Computed values

HSEsol gives In₂GaNSb₂ in P3m1, No. 156 (biaxial ε_∥ = -1.5%, (11-20) plane) an electronic DOS in a window of about ±0.2 eV centered on the Fermi energy of 0.122 states/eV per atom.

r2SCAN+D3(BJ)-ATM predicts that AgZrZnSn in Pmmm, No. 47 has an electronic DOS in a window of about ±0.2 eV centered on the Fermi energy of 0.317 states/eV per atom and a mean Fermi velocity ⟨v_F⟩ of 6.862 10⁵ m/s.

SCAN predicts that hexagonal diamond Sn in P63/mmc has an electronic DOS in a window of about ±0.2 eV centered on the Fermi energy of 0.051 states/eV per atom.

PBEsol gives Zn₈Al in I4/mmm, No. 139 an electronic DOS in a window of about ±0.2 eV centered on the Fermi energy of 0.286 states/eV per atom.

r2SCAN gives Zr₂AuAg in Cmmm, No. 65 an electronic DOS in a window of about ±0.2 eV centered on the Fermi energy of 1.009 states/eV per atom, a mean Fermi velocity ⟨v_F⟩ of 5.098 10⁵ m/s, an intraband plasma frequency ω_p (isotropic average) of 6.603 eV and an orientation-averaged ρλ product of 6.702 10⁻¹⁶ Ω m².

PBEsol predicts that Pt₂Pb₃Se₂Te₃ in R3m, No. 160 has an electronic DOS in a window of about ±0.2 eV centered on the Fermi energy of 0.427 states/eV per atom.

HSE06 gives YZrCu₂Sn₂ in P-6m2, No. 187 an electronic DOS in a window of about ±0.2 eV centered on the Fermi energy of 0.308 states/eV per atom, a polycrystalline shear modulus in the Voigt-Reuss-Hill approximation of 57.51 GPa, a VRH Young's modulus of 142.9 GPa, a C11 of 187.6 GPa, a C12 of 66.36 GPa and a C13 of 59.52 GPa.

WC predicts that GaAsTe₂ in R-3m, No. 166 has an electronic DOS in a window of about ±0.2 eV centered on the Fermi energy of 0.186 states/eV per atom and a mean Fermi velocity ⟨v_F⟩ of 5.345 10⁵ m/s.

HSE06 gives Hf₂GaN in P6₃/mmc, No. 194 an electronic DOS in a window of about ±0.2 eV centered on the Fermi energy of 0.265 states/eV per atom.

HISS gives delta-TiN (biaxial ε_∥ = +1.2%, (111) plane) an electronic DOS in a window of about ±0.2 eV centered on the Fermi energy of 0.314 states/eV per atom, a mean Fermi velocity ⟨v_F⟩ of 9.467 10⁵ m/s, a strain energy of 5.616 meV/atom and a half-trace of the in-plane stress tensor (compression negative) of 7.801 GPa.

mBEEF predicts that TiMo₂CN₂ in P3m1, No. 156 (remark: doubtful: the cells may be in different spin or electronic states, so their differences needn't come from the stated change) has an electronic DOS in a window of about ±0.2 eV centered on the Fermi energy of 0.251 states/eV per atom.

r2SCAN gives Ru₂CoCu in R-3m, No. 166 an electronic DOS in a window of about ±0.2 eV centered on the Fermi energy of 1.021 states/eV per atom, a mean Fermi velocity ⟨v_F⟩ of 3.931 10⁵ m/s, a DOS spin polarization near E_F of 2.69 % and a largest atomic spin magnetic moment of 1.930 μB.